{"compound": "V2Cr3", "space_group": "I4/mmm", "method": "HSE06 hybrid DFT", "computed bandgap [eV]": 0.00}
{"compound": "SrCa3SiGeO8", "space_group": "C2", "method": "BLYP+D3(BJ)", "computed bandgap [eV]": 3.83}